Computed values

1. tetragonal MgCd2ZnSe4 [I-4, #82], Al_Mg: r²SCAN+rVV10 with HSE06 band edges transition level above valence band (+1/0) 2.20 eV, transition level below conduction band (+1/0) 0.03 eV
2. CaBiO(PO4) [P-1], (001) surface, ending in O over Bi, from the bulk band edges: HSE06 ionization energy 6.37 eV
3. hexagonal Na3La9O3(BO3)8(10-10) slab [P-62m, #189], terminated by half a plane of O over 2 La, from the bulk band edges: r²SCAN electron affinity 1.59 eV
4. monoclinic Mg2Cd2TeSe3(30-1) slab [C2, #5], terminated by Mg2Cd2TeSe3 over Mg2Cd2TeSe3: r²SCAN+rVV10 outer atoms move out from slab middle (Cd) -0.53 Å, outer atoms move out from slab middle (Se) 0.12 Å, outer atoms move out from slab middle (Mg) -0.47 Å, outer atoms move out from slab middle (Te) 0.34 Å
5. rhombohedral AIS [R-3m, #166], V_S, Δμ at the growth limit of lowest defect ΔH_f: r²SCAN with HSE06 band edges (remark: further charges may be stable) formation energy with Fermi level in mid gap 0.82 eV
6. orthorhombic SiSeS [Cmmm, #65], P_Si: r²SCAN+rVV10 with HSE06 band edges emission width at 300 K (hole capture at charge 0) 0.53 eV
7. tetragonal Cs3MgH5(100) slab [I4/mcm, #140], terminated by Cs over 2 H, from the bulk band edges: HSE06 ionization energy 3.61 eV
8. triclinic C12H8Hg2I4N6(11-1) slab [P-1, #2], terminated by H (out of CH3) over CH2 (out of CH3), 2 C, CN, CH, NI (out of HgNI), C, N, N, C, HgN (out of HgNI) and I, from the bulk band edges: r²SCAN+rVV10 ionization energy 5.93 eV
9. ilmenite-type MgGeO3 [R-3], (01-12) surface, ending in O over O and Mg: r²SCAN outer atoms move out from slab middle (O) -0.01 Å
10. orthorhombic CsErZnSe3 [Cmcm, #63], Li_Zn, Δμ at the growth limit of lowest defect ΔH_f: r²SCAN+rVV10 with HSE06 band edges (remark: further charges may be stable) formation energy with Fermi level in mid gap -0.52 eV
11. tetragonal AgCd2AlO4(110) slab [I-42m, #121], terminated by AgAlO2 over O, from the bulk band edges: HSE06 ionization energy 6.48 eV
12. EuCo2As2 [I4/mmm], (103) surface, ending in Co over As: r²SCAN moment within spheres of topmost atoms (Co) 1.81 μB, moment within spheres of topmost atoms (Eu) 6.77 μB
13. 3C-SiC [F-43m], O on C's site: r²SCAN with HSE06 band edges (remark: further charges may be stable) transition level above valence band (+2/+1) 1.93 eV, transition level below conduction band (+2/+1) 0.30 eV
14. orthorhombic ZnGaAlO4 [Imma, #74], H_i, Δμ at the growth limit of lowest defect ΔH_f: r²SCAN with HSE06 band edges formation energy with Fermi level in mid gap 1.28 eV
15. monoclinic C7H7AgO3S [P2_1/c, #14]: HSE06 calculated layer band gap 4.76 eV
16. L-antimony(III) oxide fluoride, O_F: DD-RSH-CAM (remark: further charges may be stable) transition level above valence band (+1/-1) 1.71 eV, transition level below conduction band (+1/-1) 3.51 eV
17. Sc2WMn3 [C2/m], (20-1) surface, ending in half a plane of W over Sc: r²SCAN outer atoms move out from slab middle (W) -0.41 Å
18. tetragonal SrMg4Ag2(110) slab [P4_2/mnm, #136], terminated by Sr2Ag2 over 2 Mg: r²SCAN work function 2.80 eV
19. tetragonal Fe3Co4Ge(100) slab [P4/mmm, #123], terminated by Fe2Co2 over FeCo2Ge: r²SCAN work function 4.99 eV
20. Ba12RhPd5 [C2/m], Ba migration by the interstitial mechanism, path: the easiest: r²SCAN+rVV10 on a learned potential's paths migration barrier 0.49 eV
21. monoclinic AgCd3Br8 [C2/m, #12]: HSE06 calculated layer band gap 0.78 eV
22. Ni1.5Pd1.5B [Pnma], random alloy: r²SCAN mixing energy 81.7 meV/atom, interaction parameter 0.436 eV per shared site, density 9.74 g/cm³, volume above Vegard's law 1.6 %
23. Ti2AlN MAX phase, niobium dissolved at low concentration: r²SCAN (remark: it replaces Ti; with a chemical potential of -0.88 eV for the replaced atom) heat of solution from its element -0.03 eV
24. rhombohedral MgCdSe2 [R3m, #160], Cd_Mg, Δμ at the growth limit of lowest defect ΔH_f: r²SCAN+rVV10 with HSE06 band edges formation energy with Fermi level at valence band top (charge 0) -0.03 eV
25. A-type lanthanum(III) oxide, (V_O–V_O) defect complex: PBE0 (remark: v_O–v_O(+4) may not be converged) binding energy (positive if they attract) (v_O(+2) + v_O(+2) → v_O–v_O(+4)) -0.81 eV
26. β-gallia [C2/m, #12], (C_O–Sn_Ga) defect complex: HSE06 metastable transition level above valence band (+4/+3) 1.75 eV, metastable transition level below conduction band (+4/+3) 2.43 eV, metastable transition level above valence band (+3/+2) 2.18 eV, metastable transition level below conduction band (+3/+2) 2.00 eV, metastable transition level above valence band (+2/+1) 1.42 eV, metastable transition level below conduction band (+2/+1) 2.76 eV
27. Sr2CuWO6 [I4/m], (112) surface, ending in half a plane of O over O, from the bulk band edges: r²SCAN ionization energy 5.82 eV
28. tetragonal barium calcium tungsten oxide [I4/m, #87], H_i, Δμ at the growth limit of lowest defect ΔH_f: r²SCAN with HSE06 band edges (remark: further charges may be stable) formation energy with Fermi level at valence band top (charge +1) -1.78 eV, formation energy with Fermi level at valence band top (charge 0) 1.95 eV, formation energy with Fermi level at valence band top (charge -1) 6.42 eV
29. KDy(C2O4)(SO4)·H2O [P21/c], (001) surface, ending in O over 2 H (out of DyH2), O, S, 2 O, O, Dy (out of DyH2) and O, from the bulk band edges: r²SCAN+rVV10 (remark: 4f levels left out) electron affinity 4.26 eV
30. monoclinic Dy4B4O11F2(20-1) slab [C2/c, #15], terminated by BO (out of BOF) over F (out of BOF), O, O, O, B, DyO, Dy2O, DyO, B, O, O, O, BOF, BOF and O: r²SCAN (remark: 4f levels left out) calculated gap at face 4.66 eV
31. cubic Mg6TiO8 [Fm-3m, #225], H_i: r²SCAN with HSE06 band edges transition level above valence band (+1/0) 4.60 eV, transition level below conduction band (+1/0) 0.87 eV
32. antiperovskite Mn3PtN [Pm-3m], (100) surface, ending in MnPt over Mn2N: r²SCAN work function 4.44 eV